Simulation summary

Li3CuBr6 [R3, no. 146] / DFT (r2SCAN) (remark: doubtful: the gap is so narrow that the bands may be inverted) / electron effective mass 1.20 electron masses
CClN [Pmmn], at 1.5 GPa / DFT (r2SCAN) / electron effective mass 0.86 electron masses